Calculated properties

Crystal  Case  Functional  Remark  Result
the reactant complex of the gas-phase protolysis MoO2(NH2)Cl + NH3 → MoO2(NH2)2 + HCl  singlet  PW6B95-D3(BJ)//ωB97X-D3(BJ)  not checked against measurements  H_rel (298 K, separated reactants as zero) -51.3 kJ mol⁻¹
bare θ-TaN(0001), ending in Ta  etch step CH3F(g) → CH3 (on 3 Ta) + F (on 3 Ta) (CH3F breaking its C-F bond), 0.89 nm² cell  r2SCAN+rVV10  a structure isn't fully relaxed; the surface is metastable, as it has a lower form  ΔZPE of activation from the adsorbed state -0.09 eV